Computed values

| Crystal | Space group | Case | Theory | Remark | Result |
|---|---|---|---|---|---|
| Bi2S2Te | C2/m | -0.75% uniaxial strain along [100] | r2SCAN+D3(BJ) | - | longest distance from S to its first shell of neighbours 2.749 Å; mean transverse strain 0.265 % |
| CsKTl2Pb2 | P4mm | - | SevenNet-0 (machine-learned potential) | without LO-TO splitting | highest zone-center phonon frequency 67 cm⁻¹ |
| Ba2SeH2 | P-3m1 | at 8 GPa | GLLB-SC | - | computed band gap 4.04 eV |
| Cd3Zn3S5Te | P3m1 | - | DFT-PBEsol | - | bulk modulus 61 GPa |